First-principles data

compound	symmetry	system	theory	result
MgAl2SiN4	Pmn21	-	AFQMC on cohesion (with the RPA's size correction)	AFQMC cohesive energy 5.62 eV/atom; fraction of the cohesive energy due to electron correlation 35.3 %
Sr₂BN₂Br	R-3m, No. 166	-	AFQMC on cohesion (against r2SCAN)	change in cohesive energy on going from DFT to auxiliary-field QMC -0.06 eV/atom
CaCuSb	P63/mmc	(0001) surface	r2SCAN+rVV10	γ_surf 1.06 J m-2
TiNb₃Al₂C₂	P3m1, No. 156	-	r2SCAN	formation energy -0.66 eV/atom